Calculated properties

We ran SevenNet-l3i5 (machine-learned potential) on Ir4 Nb1 Ta3 (space group I4/mmm, #139) and found that its V/N is 16 Å3/atom.
We ran GFN1-xTB (tight binding) on Al1 Ga5 N6 (space group P3m1, #156) (biaxially strained by -2.4% in the (10-10) plane) and found that its V/N is 12 Å3/atom.
When Co1 La2 O4 (space group I4/mmm, #139) (biaxially strained by +1.2% in the (001) plane) is calculated with GGA-PBEsol, the magnetization M is 0.2 Bohr magnetons per atom.
When Ga3As2Sb (space group I-4m2) is calculated with GGA-PBE, the lowest optical phonon frequency at Γ (imaginary shown as negative) is 57.03 cm⁻¹.
We ran LDA on FeCo2Si (space group Fm-3m) (remark: doubtful) and found that its electronic density of states near the Fermi level (within about 0.2 eV) is 1.202 states/eV per atom and its DOS spin polarization near EF is -64.88 %.
When Ca1 Pb2 (space group P63/mmc, #194) (biaxially strained by -1% in the (0001) plane) is calculated with revPBE, the V/N is 34 Å3/atom.
We ran HSE06@PBE on Cs2Li2SiO4 (space group P-1) (-3.6% biaxial strain in the (100) plane, other dimensions held) and found that its calculated band-gap energy is 5.9 eV.
We ran GGA-PBEsol on C2 Sc1 Ta1 (space group P63/mmc, #194) and found that its electronic density of states near the Fermi level (within about 0.2 eV) is 0.143 states/eV per atom.
When Se1 Te2 Zn3 (space group P3m1, #156) is calculated with AM05, the me* is 0.09 m₀.
When Cl4 Hf1 (space group C2/c, #15) is calculated with HSE, the calculated band-gap energy is 5.1 eV.
We ran r²SCAN on siegenite (CoNi2S4) (biaxially strained by -2.4% in the (001) plane) and found that its V/N is 14 Å3/atom.
When Al1 B3 N4 (space group C2/m, #12) is calculated with r²SCAN+rVV10, the V/N is 9 Å3/atom.
When thortveitite (Sc2Si2O7) (biaxially strained by +1% in the (001) plane) is calculated with GGA-PBE (remark: doubtful), the directional harmonic mean hole mass ⟨1/mh*⟩⁻¹ is 3.106 m₀.
When V3CrO8 (space group C2/m) (+1.5% biaxial strain in the (100) plane) is calculated with GGA-PBE, the unit cell dimension a is 8.966 angstrom, the b-axis length is 5.799 angstrom, the c-axis lattice parameter is 4.640 angstrom, the density is 4.582 g/cm3, the nearest-neighbor distance averaged over all atoms is 1.917 angstrom and the shortest O–X distance (X in the first shell) is 1.893 angstrom.
When InGaAlN3 (space group Cm) is calculated with GGA-PBEsol, the unit cell dimension a is 10.84 angstrom, the b-axis length is 3.247 angstrom, the c-axis lattice parameter is 4.621 angstrom, the density is 5.724 g/cm3, the nearest-neighbor distance averaged over all atoms is 1.942 angstrom and the angle between the a and c axes of the conventional cell is 115.2 deg.
When In2Ga3Al3N8 (space group Pm) (-1% biaxial strain in the (001) plane) is calculated with PET-OMat-S (machine-learned potential), the E_strained − E_unstrained is 2.715 meV/atom and the mean in-plane stress (negative in compression) is -3.585 GPa.
When hcp Ru (space group P63/mmc) (-1% biaxial strain in the (0001) plane) is calculated with GFN1-xTB (tight binding) (remark: without LO-TO splitting), the highest phonon wavenumber at q = 0 (without LO–TO splitting) is 198 cm⁻¹.
We ran GGA-PBEsol on Na6ZnGa2 (space group C2/m) and found that its V/N is 26 Å3/atom.
We ran GGA-PBEsol on B2 Fe1 (space group P6/mmm, #191) (-2.4% axial strain in the [0001] direction) (remark: doubtful) and found that its E_strained − E_unstrained is 2.418 meV/atom.
When Al3P2As (space group Imm2) is calculated with GGA-PBE, the calculated band-gap energy is 1.5 eV.
When Na5 Ni1 O2 S1 (space group P4/mmm, #123) (biaxially strained by +2% in the (100) plane) is calculated with MACE-MPA-0 (machine-learned potential), the E_strained − E_unstrained is 3.701 meV/atom and the mean in-plane stress (negative in compression) is 1.437 GPa.
We ran PET-OMat-S (machine-learned potential) on Al6 Co1 Ni1 Ru1 (space group P-3m1, #164) (P-3m1 atomic arrangement with 33% mixed pairs) and found that its formation energy from the elements is -0.3 eV atom⁻¹.
We ran GGA-PBEsol on Co3 Ru1 (space group R-3m, #166) and found that its magnetization M is 1.0 Bohr magnetons per atom.
When Mg1 O4 Sn1 Zn2 (space group C2/m, #12) (at 4 GPa) is calculated with PBE+D3(BJ), the V/N is 11 Å3/atom.
We ran SCAN on O6 Ru1 Sr2 Ta1 (space group P4/mmm, #123) (biaxially strained by +0.8% in the (001) plane) and found that its electronic density of states near the Fermi level (within about 0.2 eV) is 0.197 states/eV per atom, its DOS spin polarization near EF is -83.43 % and its largest atomic spin magnetic moment is 0.780 μ_B.
We ran LDA on WMo3Se8 (space group P-6m2) and found that its V/N is 20 Å3/atom.
When CoNiCu (space group I4mm) is calculated with GGA-PBE, the magnetization M is 0.7 Bohr magnetons per atom.
We ran GGA-PBE on Al4 W1 (space group I4/m, #87) and found that its electronic density of states near the Fermi level (within about 0.2 eV) is 0.515 states/eV per atom.
When Ga1 Lu1 N3 Y1 (space group Imm2, #44) (at 6 GPa) is calculated with GGA-PBE, the unit cell dimension a is 3.263 angstrom, the b-axis length is 4.734 angstrom, the c-axis lattice parameter is 9.649 angstrom, the density is 8.371 g/cm3, the nearest-neighbor distance averaged over all atoms is 2.244 angstrom and the shortest Y–X distance (X in the first shell) is 2.303 angstrom.
We ran rev-vdW-DF2 on Al2 Ir1 (space group P4/mmm, #123) and found that its electronic density of states near the Fermi level (within about 0.2 eV) is 0.305 states/eV per atom and its mean Fermi speed is 8.935 10⁵ m/s.
When Sn2CSi (space group R3m) (-0.5% biaxial strain in the (0001) plane) is calculated with PET-OMAD-S (machine-learned potential), the E_strained − E_unstrained is 0.460 meV/atom and the mean in-plane stress (negative in compression) is -0.715 GPa.
We ran PET-OMat-S (machine-learned potential) on Na2Zn2CSe (space group P4mm) (remark: without LO-TO splitting) and found that its highest phonon wavenumber at q = 0 (without LO–TO splitting) is 453 cm⁻¹.